Calculated properties

According to SCAN, wurtzite-derived Mg2PN3 (+2.4% biaxial strain parallel to (100), zero out-of-plane strain) has an electron effective mass of 0.38 m_e.
At the DSH level, HgMgSe2 (space group C2/c) shows a computed smallest direct gap of 2.357 eV.
According to r2SCAN, TiGeO4 (space group C2/m) (C2/m order with 25% unlike pairs) has an onset of strong absorption (10 per μm) of 3.681 eV, a reflectance at 589 nm of 15.70 %, a refractive index at 589 nm of 2.312, an extinction coefficient at 589 nm of 0.000, a refractive index at 193 nm of 2.216 and an extinction coefficient at 193 nm of 0.820.
At the PET-OMat-S (machine-learned potential) level, Pd4In3Sn2 (space group C2/m) shows a shear modulus (Hill average) of 15.37 GPa, a Young's modulus (Hill average) of 42.29 GPa, a Poisson's ratio (Hill average) of 0.376, a longitudinal speed of sound in a polycrystal of 2.944 km/s, a transverse speed of sound in a polycrystal of 1.314 km/s and an elastic Debye temperature of 160.3 K.
At the rev-vdW-DF2 level, PtVS2Se2 (space group Pm) shows a mean distance from the V site to its 6 nearest neighbours of 2.481 Å.
At the PET-OMAD-S (machine-learned potential) level, SnY4Mg3 (space group R-3m) (-0.8% [11-20] uniaxial strain) shows a volume of 25.9 Å³/atom.
At the PET-OMat-S (machine-learned potential) level, CoMn5 (space group Cmmm) shows a shear modulus (Hill average) of 90.77 GPa, a Young's modulus (Hill average) of 221.7 GPa, a Poisson's ratio (Hill average) of 0.221, a longitudinal speed of sound in a polycrystal of 5.536 km/s, a transverse speed of sound in a polycrystal of 3.313 km/s and an elastic Debye temperature of 488.3 K.
At the HSE06 level, GaCs3F6 (space group I4/mmm) shows a computed band gap of 7.62 eV.
At the HSE06@PBE level, an isolated sheet of GaInSSe (biaxial strain ε_∥ = -0.75%) shows an electron affinity of 3.34 eV.
At the GW (G0W0@r2SCAN) level, GaBP2 (space group P3m1) (-0.8% biaxial strain in the (11-20) plane) shows a computed smallest direct gap of 1.282 eV.
According to rVV10, C4O2Se4 (space group P2_1/c) (lattice parameters set to C4O2S4 values) has a hole mass (harmonic mean over directions) of 1.827 m_e.
At the HSE06 level, Y3Sc3Al2N8 (space group R3m) shows a volume of 11.7 Å³/atom.